Computed values

When LaY3Pd2 (space group Pmc21) is calculated with r2SCAN meta-GGA, the absorption cross section per unit volume of a small sphere in water from 400 to 700 nm is 22 μm²/μm³ and the absorption cross section per unit volume of a small sphere in water from 700 to 1350 nm is 6.4 μm²/μm³.
When MoS2 (space group P6_3/mmc, hexagonal) is calculated with GW (G0W0@r²SCAN), the calculated VBM–CBM gap is 1.8 eV.
When Cs2O3H (space group Fmmm, orthorhombic) is calculated with r2SCAN meta-GGA, the total magnetic moment per atom is 0.0 μB per atom.
When ZnPt5As (space group P4/mmm, tetragonal) is calculated with r2SCAN meta-GGA, the density of states at the Fermi level with spin-orbit coupling is 0.47 per eV per atom.
We ran r²SCAN+rVV10 on Bi2La4O (space group I4/mmm, tetragonal) and found that its reflectance dip wavelength is 490 nm and its reflectivity at the dip wavelength is 31 %.
When Mg2ScY (space group P4/mmm, tetragonal) is calculated with r2SCAN meta-GGA, the site-averaged Sc spin moment (incl. induced contributions) is 0.41 μ_B.
When LaCuFeO4(O2) (space group P1) is calculated with r²SCAN+U, the electron m* at 16° relative to [1−1−1] is 10 m_e.
When Zr2PbBa3O9 (space group P-3m1, trigonal) is calculated with r2SCAN meta-GGA, the r2SCAN band gap before spin-orbit correction is 3.35 eV.